DFT results

LDA run on AgIn2AsSe2 in I-4m2, No. 119 finished: energy of formation = -0.3 eV/atom
LDA run on Mo3As2P in R32, No. 155 finished: energy of formation = -0.5 eV/atom